First-principles data

alpha-Ge, substitutional Au (Au_Ge), at the measured lattice, charge 0, spin 1/2, about Cs symmetry, nucleus: Ge with 4 Ge at 2.44 to 2.45 Å, 2.44 Å from the atom with the most spin, mean of 2 alike by r2SCAN on HSE06 geometries (remark: sensitive to the k-mesh; rough, as it's sensitive to the k-mesh; the isotropic part lacks core polarization) -> isotropic ⁷³Ge hyperfine coupling a -8.33 MHz, axial ⁷³Ge hyperfine coupling b (A∥ = a + 2b) -2.24 MHz
surface-hydroxylated anatase TiO2(001) (4.7 OH_t/nm²), C atom (in C10H31N5Ta; bonded to 3 H and N; one of 10 alike) of reacted Ta(NMe2)5 (turned into C10H31N5Ta (with H from the slab, on O)), coverage 0.78 per nm² by r2SCAN on r2SCAN+rVV10 geometries (remark: the real surface's full reconstruction is left out; other products may be lower) -> Bader charge of C (ground state) 0.31 e, Bader charge of C (with the core hole, counting its charge) -0.78 e, adsorbate's gain of Bader electrons with the core hole (which overstates the charge transfer) 0.08, range of the initial-state C 1s shifts over the like atoms (highest less lowest) 0.53 eV
tetragonal Al3 Nb1 (space group I4/mmm), Sn atom occupying an Al lattice site (Sn_Al), the lowest of the inequivalent sites by DFT-r2SCAN (remark: not checked against measurements) -> solution energy (against bulk Sn and bulk Al) 0.83 eV
monoclinic HfO2, space group P21/c, doped with yttrium (6.25% of cation sites) and containing 1.56% compensating oxygen vacancies, clamped to the polar phase's (001) plane at -2% biaxial strain, in its own lowest orientation, one quasi-random Hf30Y2O63 cell by DFT (LDA) (remark: not checked against measurements) -> energy relative to the polar Pca21 film -25.3 meV per formula unit
otherwise H-covered Si(001)-2×1, band of the antisymmetric Ge-H stretch of GeH2 bonded to two Ge (one mode per cell) at the reacting site after the step Ge2H6(g) → Ge2H5* + H* (at the two atoms of one dimer (bare Si and bare Ge)), 2.4 nm² cell by DFT-PBEsol (remark: not checked against measurements; the product may have lower forms) -> infrared intensity (per cell, field normal to the surface) 7.9 km/mol
gaseous Mg(O2CH), name: (formato)magnesium by binary-encounter-Bethe (BEB) theory on G0W0 levels//ωB97X-D3(BJ) (remark: not checked against measurements) -> total electron-impact ionization cross section at 50 eV 7.49 Å², total electron-impact ionization cross section at 70 eV 7.88 Å², total electron-impact ionization cross section at 100 eV 7.70 Å², total electron-impact ionization cross section at 200 eV 6.23 Å², total electron-impact ionization cross section at 500 eV 3.74 Å², total electron-impact ionization cross section at 1000 eV 2.29 Å²
AlN(0001) with OH on three in four of the top Al atoms and H2O on the rest, recoil ejection of H from the surface, kick along the outward normal to the H atom, which has 1 H-O bond to the surface and is outermost, 1.00 nm² cell at 0 K, one trajectory after a recoil of 6.205 eV by r2SCAN molecular dynamics -> force pulling the H back (at 1.64 fs) 5.57 eV/Å, force pulling the H back (at 3.81 fs) 4.99 eV/Å, force pulling the H back (at 8.42 fs) 0.71 eV/Å, force pulling the H back (at 15.3 fs) -0.01 eV/Å, force pulling the H back (at 21.46 fs) 0.03 eV/Å, force pulling the H back (at 28.45 fs) 0.02 eV/Å
substitutional Mg on the Ta site in amorphous Ta75Si25, mean over sites by DFT-r2SCAN (remark: not checked against measurements; a learned potential made the glass; sites were chosen for an easy hop of the host's atom) -> binding energy to a neighbouring Ta vacancy (positive if they attract) 0.36 eV
decomposition of adsorbed WCl6 to adsorbed WCl5 and adsorbed Cl on silicon-terminated tetragonal WSi2(112) with 14.5 extra silicon atoms preadsorbed per square nanometer, 1.24 nm² cell by rev-vdW-DF2 (remark: the layer rearranges into a lower form than its reference; the search may have missed a lower arrangement of the layer) -> W-Cl distance in the transition state (breaking bond) 3.26 Å, magnitude of the transition state's imaginary frequency (rigid slab) 28 cm-1, net Bader charge on the adsorbate in the transition state -1.30 e, zero-point correction to the forward barrier 0.00 eV
H monomer on bare MgO(100) by transition-state theory on rev-vdW-DF2 with r2SCAN+rVV10's prefactor (remark: the same calculation in r2SCAN+rVV10 missed its lab check on barriers; the program warned about an electronic state) -> rate per path of hopping in the easiest direction (25 °C) 1.8e+09 s⁻¹, rate per path of hopping in the easiest direction (100 °C) 1.6e+10 s⁻¹, rate per path of hopping in the easiest direction (250 °C) 2.2e+11 s⁻¹, rate per path of hopping in the easiest direction (400 °C) 9.9e+11 s⁻¹
m-ZrO2, Al–F complex (Al_Zr–F_i), charge -1, spin 1/2, about C1 symmetry, nucleus: F with 3 Zr at 2.15 to 2.64 Å and 3 O at 2.40 to 2.44 Å, part of the defect, 2.4 Å from the atom with the most spin by PBEsol on HSE06 geometries (remark: this charge is never the stable one; in a test radical the isotropic part was over 25% off the all-electron value) -> isotropic ¹⁹F hyperfine coupling a -5.16 MHz, axial ¹⁹F hyperfine coupling b (A∥ = a + 2b) -3.60 MHz
In2O3(111) (bixbyite, hydroxylated, bridging OH: 3.4 nm⁻²), surface In atom (bonded to 5 O, and to O of the adsorbate; 1.2 Å below the adsorbate-free surface's top heavy atom; In-O 2.09 to 2.48 Å, In-adsorbate O 2.12 Å) beside intact adsorbed HCOOH, coverage 0.56 per nm² by r2SCAN ΔSCF on r2SCAN+rVV10 geometries (remark: its calibration, in a metal, may not carry over; at best metastable, as a reacted form is lower) -> core-level In 3d5/2 binding energy (from the vacuum level of the adsorbate-free surface, calibrated to one measured line) 448.77 eV
amorphous phase of In-Ga-Zn-O with 1:2:1 cation stoichiometry, O atom (bonded to 2 Ga and 2 Zn; 4.00 Å from the defect) at an O vacancy (charge +2; the missing O was bonded to 1 In, 1 Ga and 1 Zn; nearest metals Zn at 2.5 Å, In at 2.8 Å, Ga at 2.9 Å, Ga at 3.2 Å and Zn at 3.3 Å) by HSE06 on r2SCAN geometries (remark: such values missed their lab check; a learned potential made the glass) -> quadrupole coupling C_Q of ¹⁷O -2.13 MHz
amorphous GaZnO_x (Ga/Zn = 1/2), Zn atom (bonded to 4 O; 3.84 Å from the defect) at interstitial H (charge +1; as a hydroxyl; nearest metals Zn at 2.4 Å, Zn at 2.5 Å, Zn at 2.6 Å, Zn at 3.2 Å and Zn at 3.2 Å) by HSE06 on r2SCAN geometries (remark: such values missed their lab check; a learned potential made the glass) -> quadrupole coupling C_Q of ⁶⁷Zn 32.8 MHz
amorphous phase of In-Ga-Zn-O with 1:1:4 cation stoichiometry, Zn atom (bonded to 4 O; 3.23 Å from the defect) at interstitial H (charge -1; as a hydroxyl; nearest metals Ga at 2.4 Å, Ga at 2.6 Å, Ga at 2.6 Å, Zn at 2.7 Å and Zn at 2.8 Å) by HSE06 on r2SCAN geometries (remark: such values missed their lab check; a learned potential made the glass; it may ionize in a larger cell; metals trap two of the electrons, and in HSE06 such forms are almost never as stable as charge +1; includes a lasting rearrangement of the glass) -> quadrupole coupling C_Q of ⁶⁷Zn -8.8 MHz
amorphous InZnO_x (In/Zn = 2/1), O atom (bonded to 4 In at 2.11 to 2.25 Å), defect-free, quenched sample 3 by LAK on r2SCAN geometries (remark: such values missed their lab check; a learned potential made the glass) -> quadrupole coupling C_Q of ¹⁷O -1.88 MHz
cubic Sc2O3 (space group Ia-3), N–vacancy complex (N_O–V_Sc), in its lowest form at each charge by DFT-r2SCAN (remark: not checked against measurements) -> relaxation volume (charge +1, Fermi level at the valence band top) 0.7 Å³, relaxation volume (charge +1, Fermi level at the conduction band bottom) 2.0 Å³
orthorhombic Si2 Ti1 (space group Fddd), randomly distributed substitutional Ar on Si sites, 2.9 per 100 lattice sites, or 4% of the Si sites by DFT-PBEsol -> density 4.13 g/cm³, volume change from the perfect crystal with as many sites (uncertain by 0.5 points or more) 2.1 %
H at an interstitial site near the interface between the WSe2 monolayer and its amorphous HfO2 overlayer, 0.3 Å into the monolayer WSe2 from interface 2, bonded to 1 O at charge +1, bonded to 1 Se at charge -1 by r2SCAN+rVV10 (remark: one site in one model; one charge is only metastable; includes a wider rearrangement of the stack; the defect moves or rebonds away from this site; its depth differs with its charge; the same calculation in HSE06 missed its lab check) -> transition level above valence band of monolayer WSe2 (+1/0) 3.20 eV, transition level above valence band of monolayer WSe2 (+1/-1) 2.12 eV
monoclinic HfO2, S–Sn complex (S_O–Sn_Hf), charge +1, spin 1/2, on the O site with 3 Hf at a mean 2.08 Å, about C1 symmetry, nucleus: Hf with 6 O at 2.03 to 2.23 Å and 1 S at 2.82 Å, 2.82 Å from the atom with the most spin by r2SCAN on HSE06 geometries (remark: this charge is never the stable one; the isotropic part lacks core polarization) -> isotropic ¹⁷⁷Hf hyperfine coupling a 6.84 MHz, axial ¹⁷⁷Hf hyperfine coupling b (A∥ = a + 2b) 4.11 MHz
Y/W co-doped tetragonal ZrO2 (P42/nmc) with 6.25% Y and 3.12% W on the cation sites, stress-free, one quasi-random Zr29Y2WO64 cell by HSE06 on r2SCAN+rVV10 geometries (remark: the same calculation in r2SCAN+rVV10 missed its lab check) -> energy relative to the polar Pca21 phase 11.9 meV per formula unit
initially bare α-Al2O3(1-102), after adsorbing 12.3 HF per nm², 1.22 nm² cell by HSE06//r2SCAN+rVV10 (remark: a rebuilt layer, which a real surface needn't reach) -> shift of the vacuum level from the unmodified surface (against the potential deep in the slab) 1.41 eV
zincblende GaP, N–Si complex (N_P–Si_Ga), charge 0, spin 1/2, about Cs symmetry, nucleus: Ga with 4 P at 2.36 to 2.38 Å, 7.37 Å from the atom with the most spin, mean of 2 alike by PBEsol on HSE06 geometries (remark: probably depends on the cell's size; the isotropic part lacks core polarization) -> isotropic ⁶⁹Ga hyperfine coupling a 119 MHz, axial ⁶⁹Ga hyperfine coupling b (A∥ = a + 2b) 2.46 MHz
α-cristobalite SiO2(101) with 4.9 single silanols per nm², band of the O-H stretch of weakly hydrogen-bonded OH bonded to Si (the lower in wavenumber of 2 such; one mode per cell) at the reacting site before the step O-H* + Hf(MeCp)2Me(OMe) → O-Hf(MeCp)2Me* + MeOH, 1.6 nm² cell by rev-vdW-DF2 (remark: such values missed their lab check in r2SCAN+rVV10) -> harmonic wavenumber 3540 cm-1